Calculations on CaRhGeSi2 (I4mm) with DFT-r2SCAN yield a volume per atom of 17.8 Å3/atom.
With r2SCAN+rVV10, we obtain for Hf2Sb3Te (Cm) a number of 5s electrons per tellurium atom in filled states of 1.7, an occupied Te 5s band centre relative to EF of -11.86 eV, a number of 5p electrons per tellurium atom in filled states of 4.2 and an occupied Te 5p band centre relative to EF of -3.54 eV.
With r2SCAN+U+rVV10, we obtain for C2H10CrN2O4 (P212121) a total magnetic moment per atom of 0.00 μB per atom.
Calculations on rubidium tungstate (Rb2WO4) (C2/m) with DFT-HSE06 yield a theoretical band gap of 6.17 eV.
Calculations on Rb4Ca3F10 (I4/mmm) with DFT-r2SCAN yield an in-plane electron effective mass m*ab of 0.53 m₀ and an electron effective mass along [001] of 0.96 m₀.
With DFT-r2SCAN, we obtain for Sr2MnReN4 (Pmmn) a ρ × λ (worst axis) of 198 ×10⁻¹⁶ Ω m².
Calculations on Np2Mo3Si4 (P21/c) with DFT-r2SCAN yield a magnetic polarization J of 0.52 T and a degree of spin polarisation at the Fermi energy of 5 %.
Calculations on Ba3Ir4Zn4 (I-43m) with DFT-r2SCAN yield a CIELAB lightness L* of 80, a color coordinate a* of 0.00, a CIELAB b* of 11 and a CIELAB chroma of 11.
Calculations on CrNiPt2 (Pmmm) with DFT-r2SCAN yield a theoretical band gap of 0.00 eV.
Calculations on Co5Ni3 (Cmmm) with DFT-r2SCAN yield an Im ε_inter at ħω = 3 eV of 16 and an Im ε_inter at ħω = 5 eV of 4.0.
Calculations on Rh(Se2O5)(SeO4) (Cc) with DFT-r2SCAN yield an energy above hull (E_hull) of 82 meV atom⁻¹, an E_coh of 3.60 eV per atom and a ρ_calc of 4.42 g/cc.
With DFT-r2SCAN, we obtain for CaRh6Ge4 (P-6m2) an optical absorption per unit volume of a small spherical particle in water between 400 and 700 nm of 15 μm²/μm³ and an optical absorption per unit volume of a small spherical particle in water between 700 and 1350 nm of 4.6 μm²/μm³.